We ran Boltzmann equation in r²SCAN on RbMoBr4 [P21/c, monoclinic] (temperature: 300) and found that its mean phonon Γ/ω (r2SCAN, 300 K) is 6.9 % and its wave-like tunneling fraction of the lattice thermal conductivity at 300 K calculated with r2SCAN is 48 %. When BaNi3O6 [C2/m, monoclinic] (temperature: 300) is calculated with Boltzmann equation in r²SCAN, the mean phonon Γ/ω (r2SCAN, 300 K) is 0.8 % and the ratio of coherence conductivity κc to total lattice thermal conductivity κL at 300 K (BTE with the r2SCAN functional) is 1.86 %. We ran Boltzmann equation in r²SCAN on NaMnAs [P4/nmm, tetragonal] (temperature: 300) and found that its mean phonon Γ/ω (r2SCAN, 300 K) is 1.2 % and its ratio of coherence conductivity κc to total lattice thermal conductivity κL at 300 K (BTE with the r2SCAN functional) is 1.96 %. When RbAuAl2Te4 [C2/c, monoclinic] (temperature: 300) is calculated with Boltzmann equation in r²SCAN, the mean phonon Γ/ω (r2SCAN, 300 K) is 4.6 % and the wave-like tunneling fraction of the lattice thermal conductivity at 300 K calculated with r2SCAN is 54 %. We ran Boltzmann equation in r²SCAN on Rb2Se2O7 [C2/c, monoclinic] (temperature: 300) and found that its mean phonon Γ/ω (r2SCAN, 300 K) is 33.4 %. We ran Boltzmann equation in r²SCAN on CuVF5 [C2/c, monoclinic] (temperature: 300) and found that its mean phonon Γ/ω (r2SCAN, 300 K) is 4.3 % and its ratio of coherence conductivity κc to total lattice thermal conductivity κL at 300 K (BTE with the r2SCAN functional) is 19.16 %. When Cs2HgSnSe2S2 [C2/c, monoclinic] (temperature: 300) is calculated with Boltzmann equation in r²SCAN, the mean phonon Γ/ω (r2SCAN, 300 K) is 12.3 %. We ran Boltzmann equation in r²SCAN on Cu4Be10AuGa5S20 [I-4, tetragonal] (temperature: 300) and found that its mean phonon Γ/ω (r2SCAN, 300 K) is 1.4 %.